Computed values

1. elementary step IrCl(CO)3* → Ir(CO)3* + Cl* on C2H5-covered Ir(111) with 3.9 preadsorbed C2H5 per nm², surface cell area 1.03 nm²: rev-vdW-DF2 (remark: this method missed its lab check on clean surfaces' barriers; the layer rearranges into a higher form than its reference, and a lower one may exist; an adsorbed state may be short-lived; it may split as it lands; the saddle has no imaginary mode on a rigid slab) activation barrier from the adsorbed reactant 0.32 eV
2. the reaction Ru(cyclo[CCHCHCHCHCH])* → Ru* + cyclo[CCHCHCHCHCH]* on Al/Ru-terminated RuAl(110): harmonic transition-state theory on RPBE//rev-vdW-DF2 (remark: the saddle has no imaginary mode on a rigid slab) log10 of the backward rate constant in s⁻¹ (300 °C, per site at unit coverages) 9.1
3. hydroxylated (110) face of rutile SnO2 with 4.7 terminal OH and 4.7 bridging OH per nm², reaction O-Sn(tBu)(NMe2)2* + H2O → O-Sn(tBu)(NMe2)(OH)* + HNMe2 (co-reactant's ligand exchange; following O-H* + Sn(tBu)(NMe2)3 → O-Sn(tBu)(NMe2)2* + HNMe2; the grafted Sn is bonded to one O of the surface), 1.29 nm² surface cell: r2SCAN+rVV10 (remark: other bonds change too; sensitive to the slab's thickness) zero-point correction to the reaction energy (from the separated reactants to the separated products) 0.09 eV
4. an α-In2Se3-type monolayer of GaInSSe2 (Se-Ga-S-In-Se from the bottom), the polar form is the one with its fourfold metal below, in the reversed form with its fourfold metal above, on the polar form's lattice: HSE06 on r2SCAN+rVV10 geometries (remark: not checked against measurements) valence band maximum relative to the vacuum above (at 0.33 of the way from Γ to M) -5.857 eV, conduction band minimum relative to the vacuum above (at Γ) -3.595 eV
5. Si(100)-(2×1) slab with one OH at the same end of every dimer in a row and one H at the opposite end, C atom (in C4H12NSi; bonded to 3 H and C; one of 2 alike) of the adsorbed product of the step O-H* + SiH2(NEt2)2 → O-SiH2(NEt2)* + HNEt2, adsorption density 0.85 nm⁻²: PBEsol ΔSCF on r2SCAN+rVV10 geometries (remark: its lab check passed, but had no case like this; the surface is metastable, as it has a lower form; the product may have lower forms) core-level C 1s binding energy (from the vacuum level of the adsorbate-free surface, calibrated to one measured line) 289.70 eV
6. C on O's site with added H near the interface of amorphous SiO2 on amorphous InGaZnO4 (model 2), 6.6 Å into the amorphous InGaZnO4 from interface 1: DFT-HSE06 (remark: one site in one model; the defect moves or rebonds away from this site; its depth differs with its charge; this method missed its lab check) isotropic C-13 hyperfine coupling of the atom with the most spin (charge state +4) 168.1 MHz
7. amorphous In-Ga-Zn oxide (In:Ga:Zn = 2:1:3), O atom (neighbours Zn at 2.00 Å (which has 4 O), In at 2.09 Å (5 O), In at 2.10 Å (5 O), Zn at 2.14 Å (5 O)), defect-free, quenched sample 7, 1 eV broadening, energy scale calibrated to ZnO's measured peak: LAK with a full core hole on r2SCAN geometries (remark: such values missed their lab check; a learned potential made the glass) onset of the O K-edge absorption (where the cross-section reaches 0.25 Mb) 531.59 eV, centroid of the O K-edge absorption (over 528 to 548 eV) 538.36 eV, peak energy of the O K-edge absorption (1st of 3 peaks) 533.7 eV, peak energy of the O K-edge absorption (2nd of 3 peaks) 537.8 eV, peak energy of the O K-edge absorption (3rd of 3 peaks) 542.3 eV
8. OH-terminated m-HfO2(-111) (terminal OH: 2.3 nm⁻², bridging OH: 2.3 nm⁻²), N atom (bonded to 2 C and Ta; one of 5 alike) of intact adsorbed Ta(NMe2)5, adsorption density 0.76 nm⁻²: r2SCAN ΔSCF on r2SCAN+rVV10 geometries (remark: not checked against measurements; at best metastable, as a reacted form is lower) core-level N 1s binding-energy shift (relative to N bonded to 2 C and Ta in gaseous Ta(NMe2)5, a mean over 5 such atoms) -0.73 eV, initial-state part of the N 1s shift (relative to N bonded to 2 C and Ta in gaseous Ta(NMe2)5, a mean over 5 such atoms) 0.25 eV, final-state (screening) part of the N 1s shift (relative to N bonded to 2 C and Ta in gaseous Ta(NMe2)5, a mean over 5 such atoms) -0.98 eV
9. wurtzite GaN alloyed with Be and Zr at 25% and 25% of the cation sites, respectively, 0 GPa, Ga24Be12Zr12N48 quasirandom supercell, single configuration: r2SCAN+rVV10 mean Born effective charge of N (perpendicular to c) -2.83 e, mean Born effective charge of N (along c) -3.04 e
10. GaEt3 adsorbed on bare MgO(100), coverage 0.71 per nm², intact: r2SCAN+rVV10 shortest bond from adsorbate Ga to surface O 2.06 Å, largest change in Ga-C bond length on adsorption 0.055 Å
11. uncovered (0001) face of ruthenium, band of the skeletal bend at N bonded to two C and two Ru (mixed with the antisymmetric Ru-N stretch of N bonded to two C and two Ru; skeletal bend at Ru bonded to N and 9 Ru; the lower in wavenumber of 2 such; one mode per cell) at the reacting site after the step Ti(NMe2)4 → Ti(NMe2)3* + NMe2*, cell area 1.0 nm²: rev-vdW-DF2 (remark: such values missed their lab check in r2SCAN+rVV10; the product may have lower forms) harmonic wavenumber 399 cm-1
12. adsorbate-free (100) surface of Si0.5Ge0.5 with p(2×2)-ordered tilted dimers, C atom (bonded to O, and to Si of the surface) of intact adsorbed CO, adsorption density 0.82 nm⁻²: r2SCAN ΔSCF on r2SCAN+rVV10 geometries (remark: not checked against measurements; one random arrangement of the alloy; less sure, as electrons probably drifted into a level that the hole pulls down) core-level C 1s binding-energy shift (relative to C bonded to O in gaseous CO) -4.76 eV, final-state (screening) part of the C 1s shift (relative to C bonded to O in gaseous CO) -6.24 eV